Lu8FeGe3O20 in P1 by HSEsol => calculated least direct gap 2.51 eV, density 7.87 g/cm³, energy above competing phases 60 meV/atom
AlSiCN in Pmn21 by r2SCAN => density 3.24 g/cm³, energy above competing phases 53 meV/atom, cohesive energy 6.08 eV/atom